Computed values

VCo$_{2}$Zn (No. 123), +3% shear, axes [110] and [001] by PET-OMat-S (machine-learned potential) (remark: without LO-TO splitting) => highest optical phonon frequency at Γ 273 1/cm
Tl$_{2}$PtBr$_{2}$Cl$_{4}$ (No. 139) by evGW0@r2SCAN => calculated bandgap 3.5 eV
WPd$_{3}$ (No. 139), external pressure of 5 GPa by SG4 => volume per atom 14 Å3/atom
BaHfAu$_{2}$Ga$_{2}$ (No. 38) by BEEF-vdW => calculated bandgap 0.0 eV
CsPb$_{2}$F$_{5}$ (No. 139), +1.6% uniaxial strain parallel to [100] by GGA-PBEsol (remark: without LO-TO splitting) => highest optical phonon frequency at Γ 320 1/cm
D019 WCo$_{3}$ (No. 194), under uniaxial strain of -3% in the [0001] direction, other dimensions fixed by r2SCAN meta-GGA => N(E) within ~0.2 eV of E$_{F}$ 0.579 states/eV per atom, spin polarization around the Fermi energy 1.61 %, highest spin moment of any atom 0.503 Bohr magnetons, E$_{strain}$ 13.48 meV atom⁻¹, longitudinal stress in uniaxial tension (+) or compression (−) -13.40 GPa
Y$_{2}$CBr$_{2}$ (No. 166), +2.4% shear, axes [11-20] and [0001] by r2SCAN+D3(BJ) (remark: without LO-TO splitting) => highest optical phonon frequency at Γ 516 1/cm
B$_{5}$P$_{2}$AsSb$_{2}$ (No. 5) by GLLB-SC => reciprocal of the direction-averaged inverse hole effective mass 0.273 m_e
MoS$_{3}$ (No. 74) by r2SCAN meta-GGA => ΔE$_{f}$ -0.4 eV/atom; vs experiment: MoS3 (phase not stated): formation enthalpy = -61.2 kcal/mol (298 K)
Sc$_{2}$PO (No. 166) by GGA-PBEsol => volume per atom 14 Å3/atom
Y$_{2}$Se$_{3}$ (No. 12) by HSE06 hybrid DFT => smallest first-neighbour distance of yttrium 2.835 Å, largest Y–ligand distance in the first coordination shell 2.921 Å
Ag$_{2}$Ni$_{3}$In (No. 166) by GGA-PBEsol => volume per atom 14 Å3/atom
Ni$_{2}$PtMn (No. 123), at the lattice parameters of Ni$_{2}$PtPd by r2SCAN meta-GGA => average nearest-neighbor distance 2.610 Å, mean distance between the manganese site and the 12 closest atoms 2.643 Å
Sr5MgO6 (C2/m), +2% biaxial strain in the (100) plane by r2SCAN meta-GGA => a-axis length 6.102 Å, cell parameter along the b axis 10.91 Å, lattice parameter c 6.261 Å, crystal density 4.734 g/cm^3, average nearest-neighbor distance 2.442 Å, smallest first-neighbour distance of strontium 2.514 Å
ordered ScMg$_{0.5}$Zn$_{0.5}$ (No. 123) by SCAN (remark: doubtful) => mean carrier speed at the Fermi energy 2.325 10⁵ m/s
Na$_{6}$OTe$_{2}$ (No. 225) by HSE06 hybrid DFT => calculated lowest direct bandgap 1.651 eV, reciprocal of the direction-averaged inverse hole effective mass 0.826 m_e
CsKScInCl6 (R3) by r2SCAN meta-GGA => lowest q = 0 optical phonon frequency ν$_{opt}$ (minus sign if imaginary) 43.02 1/cm, mean electronic dielectric constant ε$_{∞}$ 3.148, static refractive index n(0) averaged over directions 1.774, birefringence (n$_{e}$ − n$_{o}$) -0.027
ordered Mg$_{0.25}$Zn$_{0.5}$Cd$_{0.25}$S$_{0.25}$Te$_{0.75}$ (No. 6) by HSE06 hybrid DFT => average distance d$_{avg}$ from Zn to the 4 nearest atoms 2.628 Å, average distance d$_{avg}$ from Cd to the 4 nearest atoms 2.719 Å
ordered Ca$_{0.25}$Sr$_{0.75}$S (No. 65) by rSCAN => calculated lowest direct bandgap 2.900 eV
Ta5Mo2 (R-3m) by PBEsol+DMFT => highest long-lived on-site d-electron moment in the paramagnetic (PM) phase 0.088 Bohr magnetons, largest instantaneous d-shell magnetic moment 1.719 Bohr magnetons, m*/m$_{band}$ 1.024
MgPb$_{3}$SnS$_{5}$ (No. 160), -1.2% uniaxial strain parallel to [0001] by r2SCAN meta-GGA => lowest q = 0 optical phonon frequency ν$_{opt}$ (minus sign if imaginary) 31.19 1/cm
HfTi2AlB (P4/mmm), on the lattice of HfTi2InB by GGA-PBEsol => N(E) within ~0.2 eV of E$_{F}$ 0.602 states/eV per atom
BeHgS2 (Cm), -0.75% biaxial strain in the (001) plane by DFT-LDA => calculated lowest direct bandgap 0.998 eV
Mg$_{4}$SnSb (No. 123) by DFT-LDA => ΔE$_{f}$ -0.2 eV/atom
Be$_{3}$Cd$_{3}$SeTe$_{5}$ (No. 156) by vdW-DF2 => volume per atom 30 Å3/atom
ordered Si$_{0.5}$Ge$_{0.5}$S$_{2}$ (No. 88) by r2SCAN+D3(BJ) => lowest q = 0 optical phonon frequency ν$_{opt}$ (minus sign if imaginary) 42.16 1/cm
KRbTiF4Cl2 (Cm, no. 8) by mBEEF => volume per atom 21 Å3/atom
ordered Rb$_{2}$S$_{0.5}$Se$_{0.5}$ (No. 123) by r2SCAN meta-GGA (remark: without LO-TO splitting) => highest optical phonon frequency at Γ 159 1/cm
Ti2CrFe (Fm-3m) by PBEsol+DMFT => highest long-lived on-site d-electron moment in the paramagnetic (PM) phase 1.335 Bohr magnetons, largest instantaneous d-shell magnetic moment 2.337 Bohr magnetons, m*/m$_{band}$ 1.966
CoIrPt$_{4}$ (No. 12) by HSE06 hybrid DFT (remark: doubtful) => volume per atom 15 Å3/atom
Mg$_{2}$SeBr$_{2}$ (No. 164) by r2SCAN+D3(BJ) => volume per atom 24 Å3/atom
Ti2PtLiIn2 (P-6m2) by HSE06 hybrid DFT => volume per atom 17 Å3/atom